- CuC$_4$N$_2$H$_4$Cl$_2$ [C2/m, #12], freestanding sheet, 2L: HISS magnetic moment 0.08 μB/atom